Simulation summary

r2SCAN+rVV10 run on C_Se defect in freestanding single-layer 2H-WSe2 at +4% biaxial strain finished: charge state with the lowest formation energy at midgap EF = 0.00 e
r2SCAN+rVV10 run on vacancy of S beside a vacancy of S across the layer in free-standing monolayer 2H-WS2 finished: charge state with the lowest formation energy at midgap EF = 0.00 e